- InAs (F-43m), As vacancy at the antiphase boundary on (110), after sliding sideways from the ideal structure, charge +1: DFT (r2SCAN) (remark: not checked against measurements; the reference site may not be converged) segregation energy at the site closest to the fault plane (negative = bound) -0.717 eV
- SiC (silicon carbide) (F-43m), S on Si's site at the antiphase boundary on (110), after shear displacement parallel to the boundary plane, starting from the ideal structure, defect charge q = 0: PBEsol on r2SCAN geometries (remark: not checked against measurements) segregation energy at the site closest to the fault plane (negative = bound) -1.807 eV
- RuAl (ruthenium aluminide) (Pm-3m), Fe on Ru's site at the antiphase boundary on (112), shift vector 1/2[11-1], laterally offset from the ideal fault structure: PBEsol on r2SCAN geometries (remark: not checked against measurements; this method finds another magnetic state) segregation energy at the site closest to the fault plane (negative = bound) -0.359 eV
- GaN (P63mc), Se on N's site at the inversion domain boundary of the type IDB* on (10-10), charge +1: PBEsol on r2SCAN geometries (remark: not checked against measurements) segregation energy at the site closest to the fault plane (negative = bound) 0.049 eV, ΔE_seg (most favorable site near the fault, negative = segregation favored) -0.075 eV
- IrAl (Pm-3m), W on Ir's site at the antiphase boundary on (110), with a shift of 1/2[1-11], after sliding sideways from the ideal structure: DFT (r2SCAN) (remark: not checked against measurements; the reference site may not be converged; the guest's magnetic state differs between sites; this method probably overstates the magnetism) segregation energy at the site closest to the fault plane (negative = bound) 0.091 eV
- InSb (F-43m), P on Sb's site at the intrinsic stacking fault on (111), charge 0: PBEsol on rescaled r2SCAN geometries (VASP) (remark: not checked against measurements) segregation energy at the site closest to the fault plane (negative = bound) 0.012 eV, ΔE_seg (most favorable site near the fault, negative = segregation favored) 0.009 eV
- AlN (P63mc), Ga on Al's site at the inversion domain boundary of the type IDB* on (10-10), charge 0: DFT (r2SCAN) (remark: not checked against measurements) segregation energy at the site closest to the fault plane (negative = bound) 0.048 eV, ΔE_seg (most favorable site near the fault, negative = segregation favored) -0.001 eV
- Pt in place of one Si atom in the top plane of the Co/Si-terminated CoSi(100) surface: rev-vdW-DF2 (remark: this method missed its lab check on pure metals) energy of segregation from the corresponding site 4.4 Å deep to this site (negative if favorable) -0.71 eV
- Ru (ruthenium) (P63/mmc), Ca on Ru's site at the coherent twin boundary on (10-12): PBEsol on r2SCAN geometries (remark: not checked against measurements; the reference site may not be converged) ΔE_seg (smaller-volume site in the fault plane, negative = segregation favored) 0.233 eV, ΔE_seg (most favorable site near the fault, negative = segregation favored) -1.331 eV
- Rh (Fm-3m), interstitial H at the coherent twin boundary on (111): RPBE on r2SCAN geometries (remark: not checked against measurements) segregation energy at the lowest-energy site in the fault (negative = bound) 0.012 eV
- ZnTe (zinc telluride) (F-43m), interstitial Li at the intrinsic stacking fault on (111), charge state +1: DFT (r2SCAN) (remark: not checked against measurements) minimum segregation energy over sites in the planar fault, for the side of the polar fault on which the defect has the lower energy, negative if bound to the fault -0.035 eV
- Cu (copper) (Fm-3m), Li on Cu's site at the coherent twin boundary on (111): PBEsol on r2SCAN geometries (remark: not checked against measurements) segregation energy at the site closest to the fault plane (negative = bound) -0.013 eV